First-principles data

gas-phase dissociative ionization e⁻ + SiPh(OMe)3 → Si(OMe)3 + Ph⁺ + 2 e⁻ by PBE0-D3(BJ)//ωB97X-D3(BJ) (remark: not checked against measurements) => thermochemical threshold energy at 0 K 12.66 eV
gas-phase dissociative ionization e⁻ + InMe2(NC4H8) → InMe2⁺ + NC4H8 + 2 e⁻, ligand: pyrrolidino by B2GP-PLYP-D3(BJ)//ωB97X-D3(BJ) (remark: not checked against measurements) => thermochemical threshold energy at 0 K 8.49 eV
gas-phase dissociative electron attachment e⁻ + Se(NH2)(OiPr) → Se(NH2)⁻ + OiPr by PBE0-D3(BJ)//ωB97X-D3(BJ) (remark: not checked against measurements) => thermochemical threshold energy at 0 K 0.91 eV
dissociative electron attachment to gas-phase FeBr₂(CO) yielding Br⁻ and FeBr(CO) by CCSD(T)//ωB97X-D3(BJ) (remark: not checked against measurements) => thermochemical threshold energy at 0 K -0.26 eV